## ScGaO3 (space group C2/m)
the study of doping limits (r2SCAN, against HSE06's band edges) results
p-type pinning energy relative to the VBM: 0.84 eV
depth of the n-type pinning level below the bottom of the conduction band: 0.25 eV

## Ag2BeSiTe4 (space group I-4, tetragonal)
the study of doping limits (r2SCAN, against HSE06's band edges) results
p-type pinning energy relative to the VBM: -0.12 eV
depth of the n-type pinning level below the bottom of the conduction band: 0.96 eV

## orthorhombic GeS (space group Pnma)
the study of doping limits (r2SCAN+rVV10, against HSE06's band edges) results
p-type pinning energy relative to the VBM: -0.28 eV
depth of the n-type pinning level below the bottom of the conduction band: 0.64 eV

## Zn2Ge3O8 (space group P4_332, cubic)
the study of doping limits (r2SCAN, against HSE06's band edges) results
p-type pinning energy relative to the VBM: 2.30 eV

## Ba4PdO6 (space group R-3c, rhombohedral)
the study of doping limits (r2SCAN, against HSE06's band edges) results
p-type pinning energy relative to the VBM: 0.17 eV

## Ga2GeS (space group I-42d)
the study of doping limits (r2SCAN, against HSE06's band edges) results
p-type pinning energy relative to the VBM: 0.21 eV
depth of the n-type pinning level below the bottom of the conduction band: 0.29 eV